Formula  Space group  System  Method  Remark  Result
(11-20)-oriented alpha-N<sub>2</sub>SZr<sub>2</sub> surface  -  t<sub>film</sub> = 3.6 Å  HSE06 hybrid DFT  -  ionization energy 5.24 eV
GeSiSn<sub>3</sub>  Imm2  -  N12  doubtful: it includes the strain energy of another functional's geometry  formation energy 0.10 eV/atom